Simulation summary

Calculations on Tl<sub>2</sub>In<sub>17</sub> in R-3m, rhombohedral with r2SCAN, with independent particles yield an Im(ñ) of the film at 248 nm of 2.32 and a film refractive index at 248 nm of 0.35. With r2SCAN's bands fitted to HSE06's (with spin-orbit coupling), we obtain for AlSe (aluminum monoselenide) in P6<sub>3</sub>/mmc, hexagonal (temperature: 600, bands: hse06, carriers: holes, doping: 19) an electronic band gap used (HSE06 hybrid functional, spin-orbit effects included) of 1.78 eV.